Calculated properties

interstitial carbon at the coincidence interface joining the (110) face of tetragonal MoSi2 to the nitrogen-terminated (0001) face of TaN in the WC structure (solute coverage 1 atom per 0.71 nm², 4:9 coincidence cell, 0.1° rotation, TaN strained 2.8% and 2.5%) was studied in r2SCAN (remark: not checked against measurements; an idealized interface, with no sites tried inside the TaN; the fracture surfaces are metastable; the host has moments that may be an artifact), where its free-surface segregation energy from an interstitial site in bulk MoSi2 (negative if bound) (solute on the MoSi2 fracture surface) equals -4.82 eV.